DFT results

* NbS₂, isolated sheet, uniaxial ΔL/L0 = +2% along the in-plane direction orthogonal to a shortest lattice vector: WC vacuum work function 5.3 eV
* Mg₈TiSi₃Se₁₆ (Pm, monoclinic): SOGGA calculated bandgap 1.5 eV